NaLuS2 (#166), for T = 300 K / r2SCAN / median free path of the heat carriers: 20 nm / median group speed of heat-conducting phonon modes: 2.2 km s⁻¹ / median heat-carrier lifetime: 10 ps